According to r2SCAN, Cu3Mo2O8(OH)2 in P21/c has a first-order pressure coefficient of the electronic gap of -36.2 meV/GPa, a calculated dE_g/d ln V of 1.83 eV, a calculated logarithmic volume derivative of the minimum direct bandgap of 1.71 eV, a d ln M/d ln V of 0.08 and a bulk modulus of elasticity of 50.6 GPa.

According to r2SCAN, monoclinic BaPd$_2$S$_4$ in P2$_1$/m has a first-order pressure coefficient of the electronic gap of -9.6 meV/GPa, a calculated dE_g/d ln V of 0.48 eV, a calculated logarithmic volume derivative of the minimum direct bandgap of 0.25 eV and a bulk modulus of elasticity of 50.5 GPa.

At the r2SCAN level, trigonal ordered In$_{0.5}$Ga$_{0.5}$F$_3$ in P-31c shows a first-order pressure coefficient of the electronic gap of 44.5 meV/GPa, a calculated dE_g/d ln V of -1.93 eV, a calculated logarithmic volume derivative of the minimum direct bandgap of -3.09 eV and a bulk modulus of elasticity of 43.3 GPa.

At the r2SCAN+rVV10 level, monoclinic C$_{12}$H$_{15}$N$_3$S$_2$ in Cc shows a first-order pressure coefficient of the electronic gap of -16.1 meV/GPa, a calculated dE_g/d ln V of 0.19 eV, a calculated logarithmic volume derivative of the minimum direct bandgap of 0.10 eV and a bulk modulus of elasticity of 11.6 GPa.

According to r2SCAN+U+rVV10, monoclinic CrF$_5$ (chromium pentafluoride) in P2$_1$ has a first-order pressure coefficient of the electronic gap of -35.5 meV/GPa, a calculated dE_g/d ln V of 0.51 eV, a calculated logarithmic volume derivative of the minimum direct bandgap of 0.49 eV, a d ln M/d ln V of 0.00 and a bulk modulus of elasticity of 14.3 GPa.

At the r2SCAN level, monoclinic Ca$_2$LuRuO$_6$ in P2$_1$/c shows a first-order pressure coefficient of the electronic gap of -4.7 meV/GPa, a calculated dE_g/d ln V of 0.75 eV, a calculated logarithmic volume derivative of the minimum direct bandgap of 0.86 eV, a d ln M/d ln V of 0.11 and a bulk modulus of elasticity of 160 GPa.

At the r2SCAN+rVV10 level, monoclinic BiAlCl$_6$ in P2$_1$/c shows a first-order pressure coefficient of the electronic gap of -106 meV/GPa, a calculated dE_g/d ln V of 0.97 eV, a calculated logarithmic volume derivative of the minimum direct bandgap of 0.95 eV and a bulk modulus of elasticity of 9.2 GPa.

According to r2SCAN+rVV10, tetragonal SrAsSe$_2$F in P4/nmm has a first-order pressure coefficient of the electronic gap of -32.2 meV/GPa, a calculated dE_g/d ln V of 1.71 eV, a calculated logarithmic volume derivative of the minimum direct bandgap of 1.71 eV and a bulk modulus of elasticity of 53.0 GPa.